At the r²SCAN with HSE06 band edges level, a S interstitial in Rb₂Ag₄S₃ (space group C2/m) (at the allowed chemical potentials that minimize its formation energy) (remark: further charges may be stable) shows a formation energy in the 0 charge state with the Fermi level at the valence band maximum of 0.92 eV and a formation energy in the -2 charge state with the Fermi level at the valence band maximum of 3.45 eV. At the r²SCAN with HSE06 band edges level, interstitial Zr in RbZr2(PO4)3 (space group R-3c) (in the growth that favours it most) (remark: further charges may be stable) shows a formation energy in the +4 charge state with the Fermi level at the valence band maximum of -9.47 eV, a formation energy in the +3 charge state with the Fermi level at the valence band maximum of -6.59 eV, a formation energy in the +2 charge state with the Fermi level at the valence band maximum of -2.39 eV, a formation energy in the +1 charge state with the Fermi level at the valence band maximum of 1.59 eV and a formation energy in the 0 charge state with the Fermi level at the valence band maximum of 7.71 eV. At the r²SCAN+rVV10 with HSE06 band edges level, a vacancy on the Lu sublattice in TlLuTe₂ (space group R-3m) (at the allowed chemical potentials that minimize its formation energy) shows a formation energy in the 0 charge state with the Fermi level at the valence band maximum of -0.03 eV, a formation energy in the -1 charge state with the Fermi level at the valence band maximum of -0.02 eV, a formation energy in the -2 charge state with the Fermi level at the valence band maximum of 0.01 eV and a formation energy in the -3 charge state with the Fermi level at the valence band maximum of 0.07 eV. At the r²SCAN with HSE06 band edges level, Na-site Ca in Na₄MgTeO₆ (space group C2) (2a (0, 0.32, 0), allowed μi giving the lowest defect ΔHf) (remark: further charges may be stable) shows a formation energy in the +1 charge state with the Fermi level at the valence band maximum of -2.45 eV and a formation energy in the -1 charge state with the Fermi level at the valence band maximum of 6.12 eV. According to r²SCAN+rVV10 with HSE06 band edges, Pt at an interstitial site in rhombohedral germanium monotelluride (at the allowed chemical potentials that minimize its formation energy) (remark: further charges may be stable) has a formation energy in the +2 charge state with the Fermi level at the valence band maximum of 2.79 eV and a formation energy in the 0 charge state with the Fermi level at the valence band maximum of 2.12 eV. According to r²SCAN with HSE06 band edges, H at an interstitial site in ordered GaAs₀.₈₇₅P₀.₁₂₅ (space group F-43m) (at the allowed chemical potentials that minimize its formation energy) has a formation energy in the +1 charge state with the Fermi level at the valence band maximum of 1.24 eV, a formation energy in the 0 charge state with the Fermi level at the valence band maximum of 2.44 eV and a formation energy in the -1 charge state with the Fermi level at the valence band maximum of 3.06 eV. At the r²SCAN with HSE06 band edges level, O-site N in BaSbO(BO₃) (space group Pnma) (defect on 8d at 0.21, 0.51, 0.39, under the growth conditions where it forms most easily) shows a formation energy in the +1 charge state with the Fermi level at the valence band maximum of 2.37 eV, a formation energy in the 0 charge state with the Fermi level at the valence band maximum of 2.95 eV and a formation energy in the -1 charge state with the Fermi level at the valence band maximum of 4.74 eV. According to r²SCAN+rVV10 with HSE06 band edges, H at an interstitial site in Sr₂MgSb₂ (space group Cmc2₁) (at the allowed chemical potentials that minimize its formation energy) has a formation energy in the +1 charge state with the Fermi level at the valence band maximum of 0.94 eV and a formation energy in the -1 charge state with the Fermi level at the valence band maximum of 2.06 eV. According to r²SCAN with HSE06 band edges, Zn-site Pr in Zn₂SnSiN₄ (space group Pmn2₁) (in equilibrium with the competing phases the host would decompose into) has a formation energy in the +1 charge state with the Fermi level at the valence band maximum of 0.85 eV and a formation energy in the 0 charge state with the Fermi level at the valence band maximum of 3.37 eV. According to r²SCAN+rVV10 with HSE06 band edges, S-site F in BaLaAgSe₂S (space group Cmcm) (at the allowed chemical potentials that minimize its formation energy) has a formation energy in the +1 charge state with the Fermi level at the valence band maximum of 0.71 eV and a formation energy in the -1 charge state with the Fermi level at the valence band maximum of 4.55 eV. At the r²SCAN+rVV10 with HSE06 band edges level, a vacancy on the Zn sublattice in Zn₃In₂Se₆ (space group R3) (at the allowed chemical potentials that minimize its formation energy) shows a formation energy in the +3 charge state with the Fermi level at the valence band maximum of 1.92 eV, a formation energy in the +2 charge state with the Fermi level at the valence band maximum of 1.50 eV, a formation energy in the 0 charge state with the Fermi level at the valence band maximum of 1.32 eV, a formation energy in the -1 charge state with the Fermi level at the valence band maximum of 2.15 eV and a formation energy in the -2 charge state with the Fermi level at the valence band maximum of 3.45 eV. At the r²SCAN+rVV10 with HSE06 band edges level, a Sn-on-Cu antisite defect in stannite-type Cu₂HgSnTe₄ (at the allowed chemical potentials that minimize its formation energy) (remark: further charges may be stable) shows a formation energy in the +3 charge state with the Fermi level at the valence band maximum of 1.20 eV, a formation energy in the +2 charge state with the Fermi level at the valence band maximum of 1.15 eV, a formation energy in the +1 charge state with the Fermi level at the valence band maximum of 1.15 eV and a formation energy in the 0 charge state with the Fermi level at the valence band maximum of 1.53 eV.